DFT results

The (01-12) surface of Mg3ZnO4 (space group R-3m) (ending in half a plane of O over half a plane of Mg, half a plane of O and MgZn) was studied in DFT (r2SCAN), where its energy of filled surface states above the top of the valence band equals 1.57 eV, its energy of the lowest unoccupied surface state below the CBM equals 0.59 eV and its scalar surface stress ½ Tr f (positive if tensile) equals 0.0 N/m. Within hybrid DFT (HSE06), ordered Sn0.875Ge0.125O2 (010) (space group Immm, orthorhombic) (terminated by 4 O, with Sn7GeO8 beneath, from the bulk band edges) is found to have an E_vac − E_CBM of 6.13 eV. Within DFT (r2SCAN), grossite calcium dialuminate is found to have an Al–O nearest-neighbor distance of 1.73 Å and a Ca–O nearest-neighbor distance of 2.34 Å. Within DFT (r2SCAN), a neutral Bi vacancy defect (Vac_{Bi}) in bismuth selenite (space group P21/c, monoclinic) (Wyckoff position 4e at (0.15, 0.14, 0.34), Bi-rich limit) is found to have a formation enthalpy of 6.67 eV. O vacancy in Ca3Al2Si3O12 (space group Ia-3d) was studied in r2SCAN with HSE06 band edges, where its ZPL (h⁺ capture at q = 0) equals 3.58 eV, its relaxation energy for hole capture in charge state 0 equals 1.40 eV, its ⟨ħω⟩ (h⁺ capture, initial q = 0) equals 74 meV, its lower-bound Huang-Rhys factor for capture of a hole by the defect with charge 0 equals 18.9, its classical barrier ΔEb for non-radiative hole capture in the 0 charge state equals 0.84 eV and its emission maximum assuming radiative hole capture by a center of charge 0 equals 2.17 eV. AgCuIn2S4 (101) (space group I-4, tetragonal) (Cu-terminated, with S beneath, from the bulk band edges) was studied in DFT (r2SCAN), where its ionization potential equals 5.52 eV. beta-pyrochlore O6Os2Rb (111) (terminated by 3 O, with Rb beneath and, on the other side, terminated by 3 O, with 3 Os beneath) was studied in DFT (r2SCAN), where its surface energy averaged over both terminations equals 0.90 J/m² and its directionally averaged mean tensile surface stress f equals -0.4 N/m. Within r2SCAN with HSE06 band edges, interstitial H in normal spinel Mg2TiO4 (space group Fd-3m) is found to have a transition level (+1/-1) above Ev of 4.30 eV and a transition level (+1/-1) below Ec of 2.00 eV.